Simulation summary

formula, space group, case, theory, remark, result
m-ZrO2, -, "Sn dopant on a Zr site (Sn_{Zr}), lowest formation energy configuration for each q", DD-r2SCAN, not checked against measurements, "relaxation volume (charge state +1, electron reservoir at the VBM) 0.3 Å^3; relaxation volume in charge state +1 with the Fermi level at the conduction band minimum 0.6 Å^3"
amorphous Al2O3 on amorphous SiO2, -, Al atom (bonded to 3 O at 1.79 to 1.88 Å and 1 Al at 2.60 Å; 1.5 Å from the defect's centre; 4.3 Å into the amorphous Al2O3 from the interface) at an O vacancy (charge -2; 4.4 Å into the amorphous Al2O3 from the interface) in a stack, HSE06 ΔSCF, atoms' shifts narrowly missed their lab check; one small model of the interface; includes a wider rearrangement of the stack; the frozen core made Al's shifts 12% off in test molecules, Al 2p core-level shift relative to the same atom in the defect-free structure -1.37 eV
pristine TiN(100), -, "reaction C4H9S* → C4H9* + S* at a full inhibitor layer of butanethiol (bound by BuSH → C4H9S* + ½ H2; 5.6 per nm²), 1.78 nm² supercell", optB88-vdW//r2SCAN+rVV10, r2SCAN+rVV10 missed its lab check on layers' densities and losses; the products may lie far above their lowest places, reaction energy to the adsorbed products 2.22 eV
β-Ga2O3, C2/m, "W dopant on a Ga site (W_{Ga}), octahedral Ga site, +3 charge state, free-carrier scattering neglected, defect concentration 1×10²⁰ cm⁻³", HSE06 (partly with r2SCAN force constants) + T-matrix and Boltzmann transport, the same calculation in r2SCAN missed its lab check on dopants that give free carriers; the change in the bonds probably reaches beyond the atoms calculated, average defect scattering rate of 1.5 THz phonons from mass contrast alone 1.7 ns⁻¹; average defect scattering rate of 2 THz phonons from mass contrast alone 9.9 ns⁻¹; average defect scattering rate of 3 THz phonons from mass contrast alone 89 ns⁻¹; average defect scattering rate of 4 THz phonons from mass contrast alone 55 ns⁻¹; average defect scattering rate of 6 THz phonons from mass contrast alone 27 ns⁻¹